Calculations on Hg$_3$ReF$_6$ in C2/m, #12 with r²SCAN+rVV10 yield an intraband plasma frequency of 4.86 eV, a root-mean-square Fermi velocity of 9.42 ×10⁵ m/s, a ρ$_{0λ}$ product of 24.2 ×10⁻¹⁶ Ω m², a lowest Drude plasma frequency of 0.47 eV, a largest principal plasma frequency of 5.96 eV and a product of resistivity and electron mean free path along the most favourable axis of 16.2 ×10⁻¹⁶ Ω m².
Calculations on Ba4Nd4Zn3PtO15 in P63mc with r2SCAN (remark: 4f levels left out) yield a distance to the convex hull of 0.0 meV per atom, a density of 7.18 g/cm³ and a spin-orbit-corrected formation energy per atom of -2.694 eV per atom.
Calculations on TlRuH$_2$F$_8$ in C2/m, #12 with r²SCAN+rVV10 yield a nearest-neighbour bond length d(H–F) of 0.95 angstrom, a nearest-neighbour bond length d(Ru–F) of 1.87 angstrom and a nearest-neighbour bond length d(Tl–F) of 2.81 angstrom.
With r2SCAN, we obtain for rock-salt TmAs in Fm$\bar{3}$m, #225 a shear modulus of 63.0 GPa, an E of 152 GPa, a lateral contraction ratio ν of 0.21, a density of 8.66 g/cm³, an incompressibility K of 86.9 GPa and an elastic anisotropy (universal index) of 0.42.
Calculations on PN$_2$H in P2/c, #13 with r2SCAN yield an atomic volume of 9 Å³/atom.
Calculations on Mo$_3$AlB$_4$ in Pmmm, #47 with r2SCAN yield a computed bandgap of 0.0 eV.
With r2SCAN, we obtain for Sc2Cu3Au in P4mm a Fermi-level density of states g(E$_F$) in the presence of SOC of 0.33 per eV per atom.
Calculations on Au2PdSn in I-4m2 with r2SCAN yield a nearest-neighbour bond length d(Au–Pd) of 2.91 angstrom and a nearest-neighbour bond length d(Au–Sn) of 2.91 angstrom.
With r2SCAN, we obtain for ordered Hf$_{0.75}$Zr$_{0.25}$Nb$_2$ in R3m, #160 a Fermi-level DOS projected onto Hf 5d orbitals (per eV per Hf atom) of 2.15, a Fermi-level DOS projected onto Zr 4d orbitals (per eV per Zr atom) of 2.14 and a Fermi-level DOS projected onto Nb 4d orbitals (per eV per Nb atom) of 1.38.
Calculations on K$_3$UGe$_2$O$_8$ in P$\bar{3}$m1, #164 with HSE06 yield a magnitude of the largest U magnetic moment within atomic spheres of 0.88 Bohr magnetons.
With r²SCAN+rVV10, we obtain for monoclinic ThI2Br2 in No. 12 a CB effective mass m$_n$* within the layers of 6.5 m_e, a density of states effective mass for electrons of 5.2 m_e, a conduction-band effective DOS at room temperature of 3e+20 cm^-3, an energy separation to the next conduction band of 0.07 eV, an effective mass of holes of 1.4 m_e and a hole mass m$_h$ along the layers of 1.0 m_e.
As measured, SbF3 (Ama2) has a refractive index of 1.574 (at 589 nm, least principal value). Calculations on SbF$_3$ in Pnma, #62 with r²SCAN+rVV10 shifted to the HSE06 gap yield a RI (long-wavelength limit) of 1.70, an electronic contribution to the dielectric constant of 2.90, a refractive index at 589 nm of 1.73, a long-wavelength birefringence of 0.083, a birefringence Δn at 589 nm of 0.094 and an Abbe number of 37.